Calculated properties

ωB97X-D3(BJ) run on gas-phase protonolysis TS for SiH2ClOCH3 + CH3OH → SiH2(OCH3)2 + HCl, S = 0 pathway finished: H-Cl distance (forming bond) = 1.85 Å, Mayer bond order between the bond-forming H and Cl atoms = 0.28
ωB97X-D3(BJ) run on the transition state of the gas-phase protolysis CrO2Cl2 + H2O2 → CrO2(OOH)Cl + HCl, singlet path finished: H-Cl distance (forming bond) = 1.70 Å, Mayer bond order between the bond-forming H and Cl atoms = 0.37
ωB97X-D3(BJ) run on gas-phase protonolysis TS for MoO2(CH3O)Cl + CH3OH → MoO2(CH3O)2 + HCl, S = 0 pathway finished: H-Cl distance (forming bond) = 1.49 Å, Mayer bond order between the bond-forming H and Cl atoms = 0.60
ωB97X-D3(BJ) run on intermediate species in the vapor-phase reaction between IrCl(CO)3 and SiHCl3 that yields Ir(SiCl3)(CO)3 and HCl, on the singlet surface, with no reacting bonds present except the existing Ir–Cl and the new Ir–Si finished: H–Cl distance (bond formed in the reaction) = 2.92 Å, MBO of the H–Cl bond that forms in the reaction = 0.00